[r2SCAN] double perovskite NdO6Sr2Ta: formation energy = -3.37 eV/atom
[r2SCAN+rVV10] GaPSi (space group Imm2, #44): formation energy = -0.30 eV/atom
[r2SCAN+rVV10] Cu2GeS2Te2Zn (space group P1, #1): formation energy = -0.35 eV/atom
[r2SCAN] CoFe4Si (space group P4/mmm, #123): formation energy = -0.16 eV/atom
[r2SCAN] PKU-5 (Al4B6O15): formation energy = -2.88 eV/atom
[HSE06] antiperovskite Ca3SnO (space group Pm-3m): formation energy = -1.67 eV/atom
[r2SCAN] C2GaGeNb4 (space group P-6m2, #187): formation energy = -0.59 eV/atom
[r2SCAN+rVV10] NdSb (space group Fm-3m): formation energy = -1.45 eV/atom; vs measured: formation enthalpy = -58.8 kcal/mol (NaCl type)
[r2SCAN+rVV10] ZrSe3 (space group P21/m): formation energy = -1.24 eV/atom
[r2SCAN] SSe2Zr2 (space group C2/m, #12): formation energy = -1.67 eV/atom
[r2SCAN+rVV10] Au4Ca5 (space group P2_1/c, #14): formation energy = -0.76 eV/atom
[r2SCAN+rVV10] Ba2SnTe3 (space group Pnma, #62): formation energy = -1.38 eV/atom
[r2SCAN] S3Sc4 (space group R-3m, #166): formation energy = -1.81 eV/atom
[r2SCAN] Sr2FeAlO6 (space group P4/mmm): formation energy = -2.62 eV/atom
[r2SCAN] BiLa2O2 (space group I4/mmm, #139): formation energy = -2.93 eV/atom
[HSEsol] CuK2Sb (space group Cmcm, #63): formation energy = -0.39 eV/atom